Simulation summary

Ni₂InSb (space group Pmma) was studied in DFT-PBEsol, where its density of states within about 0.2 eV of the Fermi level equals 0.466 states/eV per atom.
Ti₂Ru₄IrAl₃ (space group P4mm) was studied in DFT-PBE, where its density of states within about 0.2 eV of the Fermi level equals 0.475 states/eV per atom.